First-principles data

compound & symmetry & method & remark & ΔH$_{mix}$ relative to TaRh (P21/m) and HfRh (P21/m) [meV per atom] \\
\hline
HfTaRh$_{2}$ & P-1 & PBEsol & doubtful: the cell and its end members may not have kept one structure & 38.13 \\